Calculated properties

| Crystal | Symmetry | Theory | Remark | Formation energy per atom [eV atom⁻¹] |
|---|---|---|---|---|
| Cs2KMoF6 | Fm-3m | HSE | - | -2.83 |
| InIrO4 | I4_1md, No. 109 | rMS-RPBEl | - | -0.76 |
| LaSI | R-3m | rev-vdW-DF2 | - | -2.17 |
| Co2MnCrTa2 | C2/m, No. 12 | r²SCAN | doubtful | -0.08 |
| BeCu2GeTe2Se2 | C2 | r²SCAN+D3(BJ) | - | -0.28 |
| CuLi4AsBrCl | Imm2, No. 44 | PET-OMat-S (machine-learned potential) | - | -0.99 |
| ZnRhPt2 | Pmm2, No. 25 | GGA-PBEsol | - | -0.20 |
| Nb2SiSb3 | P-4m2, No. 115 | MS2 | - | -0.27 |
| Mg3SrGe2 | Pn-3m, No. 224 | OFR2 | - | -0.22 |
| Sn6SiO8 | F-43m, No. 216 | WC | - | -1.60 |
| Al9Nb2Ta | Fmmm, No. 69 | WC | - | -0.39 |
| AlAg2 | P2_1/m, No. 11 | GGA-PBEsol | - | -0.11 |
| ZnMgCa4O6 | C2/m, No. 12 | r²SCAN | - | -2.83 |
| GaInLi2S4 | I-4, No. 82 | SCAN | doubtful: it includes the strain energy of another functional's geometry | -1.17 |
| Zr2GeS5Te | Cm, No. 8 | rVV10 | - | -1.08 |
| Re2MoS4SeTe | Cm | vdW-DF | doubtful: it includes the strain energy of another functional's geometry | -0.44 |